Simulation summary

At the rev-vdW-DF2 level, the reaction Sc(N(CH3)2)2* → Sc(N(CH3)2)* + N(CH3)2* on Sc/Si-terminated ScSi(010) (axes c < a < b) (remark: the saddle has no imaginary mode on a rigid slab) shows a Sc-N bond length in the transition state (breaking bond) of 3.98 Å, a q_Bader(ads) at the TS of -0.73 e and a ZPE correction to Ea,fwd of -0.03 eV.